DFT results

Calculations on the Ni adatom on freestanding monolayer 2H-WS2 under 2% biaxial tensile strain with HSE06 (remark: not checked against measurements) yield a binding energy of the free neutral atom to the sheet (positive if bound) of 1.73 eV.
With HSE06, we obtain for Ta adsorbed on free-standing single-layer 2H-MoS2 (remark: the same atoms are lower as another defect; not checked against measurements) a binding energy of the free neutral atom to the sheet (positive if bound) of 2.62 eV.
With rev-vdW-DF2, we obtain for interstitial Fe inside the layer of free-standing monolayer InSe (remark: the same atoms are lower as another defect; not checked against measurements) a binding energy of the free neutral atom to the sheet (positive if bound) of 2.79 eV.
Calculations on an adatom of Al on the S face on free-standing monolayer MoSSe (Janus 2H) with HSE06 (remark: depends on the cell's size; not checked against measurements) yield a binding energy of the free neutral atom to the sheet (positive if bound) of 1.57 eV.